{"formula": "Ba3Zn2Sn2", "sg": "C2/m", "case": "neutral Sn interstitial, 28-atom cell, from the pure elements", "xc": "HSE06", "remark": "doubtful: it includes the strain energy of another functional's geometry", "defect formation energy [eV]": -0.24}
{"formula": "rhombohedral MoNb4S10", "sg": "#160", "case": "neutral vacancy on the Nb sublattice (V_Nb) (site 3 of 4), 45-atom supercell, elemental reference states", "xc": "PET-OMAD-S (machine-learned potential)", "remark": "doubtful: it includes the strain energy of another functional's geometry", "defect formation energy [eV]": 5.43}
{"formula": "rhombohedral FeLa2MgO6", "sg": "#148", "case": "neutral vacancy on the Fe sublattice (V_Fe), 40-atom supercell, elemental reference states", "xc": "r2SCAN", "remark": "doubtful", "defect formation energy [eV]": 6.69}
{"formula": "trigonal Al2C4TaTi5", "sg": "#164", "case": "neutral vacancy on the Ti sublattice (V_Ti) (site 1 of 3), 48-atom supercell, elemental reference states", "xc": "r2SCAN", "defect formation energy [eV]": 5.11}
{"formula": "cubic Bi2Pd3S2", "sg": "#199", "case": "neutral vacancy on the Bi sublattice (V_Bi), 28-atom supercell, elemental reference states", "xc": "PET-OMAD-S (machine-learned potential)", "defect formation energy [eV]": 1.31}
{"formula": "cubic CIn2OY6", "sg": "#225", "case": "neutral vacancy on the Y sublattice (V_Y), 30-atom supercell, elemental reference states", "xc": "HSE06", "remark": "doubtful: it includes the strain energy of another functional's geometry", "defect formation energy [eV]": 2.03}
{"formula": "hexagonal GeNaP", "sg": "#186", "case": "neutral H interstitial defect (H_i), 24-atom supercell, elemental reference states", "xc": "TM", "remark": "doubtful: it includes the strain energy of another functional's geometry", "defect formation energy [eV]": 0.65}
{"formula": "Mg4SnSb", "sg": "P4/mmm", "case": "neutral Sb-on-Sn antisite, 48-atom cell, from the pure elements", "xc": "PBEsol", "remark": "doubtful", "defect formation energy [eV]": 0.21}
{"formula": "monoclinic AsGeSc4Te2", "sg": "#10", "case": "neutral Ge antisite on the Sc site (Ge_Sc) (next to 1 As, 2 Ge and 3 Te), 32-atom supercell, elemental reference states", "xc": "HSE06", "remark": "doubtful: it includes the strain energy of another functional's geometry", "defect formation energy [eV]": 2.78}
{"formula": "tetragonal AuCaF4", "sg": "#140", "case": "neutral Ca antisite on the Au site (Ca_Au), 24-atom supercell, elemental reference states", "xc": "r2SCAN", "defect formation energy [eV]": -9.48}
{"formula": "orthorhombic ordered Si0.5Ge0.375Sn0.125", "sg": "#35", "case": "neutral vacancy on the Ge sublattice (V_Ge) (next to 1 Ge, 2 Si and 1 Sn), 32-atom supercell, elemental reference states", "xc": "HSE06", "remark": "doubtful: it includes the strain energy of another functional's geometry", "defect formation energy [eV]": 2.87}
{"formula": "MgInBi", "sg": "F-43m", "case": "neutral In vacancy, 24-atom cell, from the pure elements", "xc": "SCAN", "remark": "doubtful: it includes the strain energy of another functional's geometry", "defect formation energy [eV]": 0.67}
{"formula": "monoclinic CSi3Sn", "sg": "#8", "case": "neutral vacancy on the Si sublattice (V_Si) (site 4 of 6), 30-atom supercell, elemental reference states", "xc": "TM", "remark": "doubtful: it includes the strain energy of another functional's geometry", "defect formation energy [eV]": -0.97}
{"formula": "Hf2MnRh", "sg": "P4/mmm", "case": "neutral Mn-on-Rh antisite, 32-atom cell, from the pure elements", "xc": "r2SCAN", "defect formation energy [eV]": 2.35}
{"formula": "rhombohedral As3La8PtTe4", "sg": "#166", "case": "neutral native Te interstitial (Te_i), 32-atom supercell, elemental reference states", "xc": "optB88-vdW", "remark": "doubtful: it includes the strain energy of another functional's geometry", "defect formation energy [eV]": -0.56}
{"formula": "CaYAgCu", "sg": "F-43m", "case": "neutral Ag-on-Ca antisite, 32-atom cell, from the pure elements", "xc": "HSE06", "remark": "doubtful: it includes the strain energy of another functional's geometry", "defect formation energy [eV]": 0.37}
{"formula": "VMo2CrO6", "sg": "R3", "case": "neutral Mo interstitial, 40-atom cell, from the pure elements", "xc": "PBEsol", "defect formation energy [eV]": 2.21}
{"formula": "hexagonal CaINSr", "sg": "#187", "case": "neutral vacancy on the I sublattice (V_I) (next to 6 Sr), 32-atom supercell, elemental reference states", "xc": "LDA", "remark": "doubtful: it includes the strain energy of another functional's geometry", "defect formation energy [eV]": 3.92}
{"formula": "monoclinic Nb2Se9", "sg": "#15", "case": "neutral vacancy on the Se sublattice (V_Se) (site 2 of 5), 44-atom host supercell, Se-rich regime", "xc": "rVV10", "defect formation energy [eV]": 0.67}
{"formula": "monoclinic ordered Sc0.5Ga0.25Al0.25N", "sg": "#6", "case": "neutral Sc antisite on the Al site (Sc_Al), 32-atom supercell, elemental reference states", "xc": "HSE06", "remark": "doubtful: it includes the strain energy of another functional's geometry", "defect formation energy [eV]": -0.50}
{"formula": "tetragonal Ba3O4Pt", "sg": "#139", "case": "neutral vacancy on the Pt sublattice (V_Pt), 32-atom supercell, elemental reference states", "xc": "PBEsol", "defect formation energy [eV]": 1.91}
{"formula": "orthorhombic Si5Sn", "sg": "#36", "case": "neutral Si antisite on the Sn site (Si_Sn), 36-atom host supercell, Si-rich regime", "xc": "LDA", "remark": "doubtful: it includes the strain energy of another functional's geometry", "defect formation energy [eV]": 0.93}
{"formula": "hexagonal Al3Ca3Ge2Zn", "sg": "#189", "case": "neutral Zn antisite on the Ge site (Zn_Ge), 27-atom supercell, elemental reference states", "xc": "MACE-MPA-0 (machine-learned potential)", "defect formation energy [eV]": 0.70}
{"formula": "triclinic ordered Ta0.5Nb0.5As0.5P0.5", "sg": "#1", "case": "neutral As antisite on the P site (As_P) (site 1 of 2), 24-atom supercell, elemental reference states", "xc": "PBEsol", "defect formation energy [eV]": 0.81}
{"formula": "ordered MoSe1.6Te0.4", "case": "neutral vacancy on the Te sublattice (V_Te) (site 2 of 2) in a sheet, 30-atom supercell, elemental reference states", "xc": "r2SCAN+rVV10", "remark": "doubtful: it includes the strain energy of another functional's geometry", "defect formation energy [eV]": 2.44}
{"formula": "SnSi3", "sg": "P1", "case": "neutral Si vacancy (site 5 of 6), 32-atom cell, Si-rich", "xc": "LDA", "remark": "doubtful: it includes the strain energy of another functional's geometry", "defect formation energy [eV]": 2.28}
{"formula": "monoclinic AlNbO4", "sg": "#15", "case": "neutral vacancy on the Nb sublattice (V_Nb), 24-atom supercell, elemental reference states", "xc": "PET-OMat-S (machine-learned potential)", "defect formation energy [eV]": 14.93}
{"formula": "tetragonal ordered PbS0.2Se0.6Te0.2", "sg": "#107", "case": "neutral vacancy on the Pb sublattice (V_Pb) (next to 1 S and 5 Se), 30-atom supercell, elemental reference states", "xc": "r2SCAN", "defect formation energy [eV]": 2.51}
{"formula": "Ta2NbNi3Al6", "sg": "Cm", "case": "neutral Nb-on-Al antisite (site 1 of 6), 36-atom cell, from the pure elements", "xc": "HSE06", "remark": "doubtful: it includes the strain energy of another functional's geometry", "defect formation energy [eV]": 0.04}
{"formula": "Fe6ZnInN2", "sg": "Fm-3m", "case": "neutral C interstitial, 40-atom cell, from the pure elements", "xc": "PBEsol", "defect formation energy [eV]": 2.35}
{"formula": "orthorhombic F7FrTl2", "sg": "#65", "case": "neutral vacancy on the F sublattice (V_F) (2-fold site), 30-atom supercell, elemental reference states", "xc": "r2SCAN", "defect formation energy [eV]": 3.12}
{"formula": "rhombohedral AsO6Sr2Y", "sg": "#148", "case": "neutral vacancy on the Sr sublattice (V_Sr), 30-atom supercell, elemental reference states", "xc": "r2SCAN+D3(BJ)", "defect formation energy [eV]": 9.73}